## Sr2CeMgS5 in Cmc21
r2SCAN shifted to the HSE06 gap results
theoretical blueshift of the absorption onset from the bandgap: 0.44 eV
E_onset (direct absorption, α = 10/μm): 2.67 eV
direct-transition absorption coefficient α(589 nm): 0.00 per μm
theoretical maximum power conversion efficiency of a 0.5 μm thick solar cell from direct absorption: 12.4 %

## chalcopyrite BeGeP₂
r2SCAN shifted to the HSE06 gap results
theoretical blueshift of the absorption onset from the bandgap: 1.26 eV
E_onset (direct absorption, α = 10/μm): 3.25 eV
direct-transition absorption coefficient α(589 nm): 0.00 per μm
theoretical maximum power conversion efficiency of a 0.5 μm thick solar cell from direct absorption: 3.6 %

## AlGaZnTe₄ in I4̄, tetragonal
r2SCAN shifted to the HSE06 gap+SOC results
theoretical blueshift of the absorption onset from the bandgap: 0.37 eV
E_onset (direct absorption, α = 10/μm): 2.61 eV
direct-transition absorption coefficient α(589 nm): 2.0 per μm
theoretical maximum power conversion efficiency of a 0.5 μm thick solar cell from direct absorption: 19.2 %

## Bi₂Pd₄Zr₃Sb₂ in I4̄2m, tetragonal
r2SCAN shifted to the HSE06 gap results
theoretical blueshift of the absorption onset from the bandgap: 0.83 eV
E_onset (direct absorption, α = 10/μm): 1.64 eV
direct-transition absorption coefficient α(589 nm): 52 per μm
theoretical maximum power conversion efficiency of a 0.5 μm thick solar cell from direct absorption: 9.1 %